DFT results

compound; symmetry; system; functional; remark; result
MnGeSe4; C2/m; lattice parameters set to MnGeS4 values; HSE; -; "average DOS within approximately ±0.2 eV of the Fermi level 0.169 states/eV per atom; electron spin polarization in an energy window around E_F 49.04 %; highest spin magnetic moment among all atomic sites 3.435 μB"
MoAu5 intermetallic; P-62m; -; EAM (force field); -; atomic volume 17.2 Å³ per atom
SnCuNS; R-3m; -; PET-OMat-S (machine-learned potential); -; atomic volume 15.4 Å³ per atom
Cd7Al3 intermetallic; C2/m; -; PET-MAD-S 1.6 (machine-learned potential); -; heat of formation 0.12 eV per atom
Ba2FeF6 (barium iron fluoride); I4/mmm; spins antiparallel between neighbouring (001) planes; r²SCAN; -; atomic volume 15.2 Å³ per atom
PbZnSe2 (lead zinc selenide); P4/mmm; lattice parameters set to PbCdSe2 values; LDA; -; "average DOS within approximately ±0.2 eV of the Fermi level 0.256 states/eV per atom; Fermi velocity averaged over the Fermi surface 6.172 10⁵ m/s"
HfScNO2; I212121; -; TM; -; hole effective mass (harmonic mean over directions) 0.964 mₑ
NaPbCoH6; F-43m; -; SCAN; -; atomic volume 10.3 Å³ per atom
BaAg2SiO3Se; Cmm2; +1% biaxial strain in the (100) plane; HSE; -; theoretical band gap E_g 1.23 eV
Zr4N3 (zirconium nitride); R3m; -; r²SCAN; -; atomic volume 13.9 Å³ per atom
TlNiAlF6 (thallium nickel aluminum fluoride); P312; -; r²SCAN; -; "crystal density 4.885 g/cm^3; mean distance to the closest neighbouring atom 1.945 Å; a-axis lattice constant 5.113 Å; c 6.066 Å; Al-site bond length averaged over the 6 nearest neighbours 1.818 Å"
CaSrCsO6I; R3; -; r²SCAN-L; doubtful: it includes the strain energy of another functional's geometry; heat of formation -1.81 eV per atom